ordered PbS<sub>0.75</sub>Se<sub>0.25</sub> in Pmm2, orthorhombic was studied in r²SCAN+rVV10, where its theoretical widest gap near the Fermi level equals 0.688 eV and its theoretical gap between filled and empty levels equals 0.688 eV. Within r2SCAN, MnPt<sub>5</sub> intermetallic in C2/m, monoclinic (remark: not the ground state) is found to have a net moment of 0.8 μB per atom. Within r²SCAN-L, Sb substituting for Sn in SnGe4 in C2/m (1 in 6) is found to have a density of states within about 0.4 eV of the Fermi level of 0.205 states/eV per atom. A neutral hydrogen interstitial defect in Ti<sub>6</sub>BP<sub>2</sub> in P-62m, hexagonal (27-atom cell, from the pure elements) was studied in LDA (remark: doubtful: it includes the strain energy of another functional's geometry), where its defect formation energy equals -0.5 eV.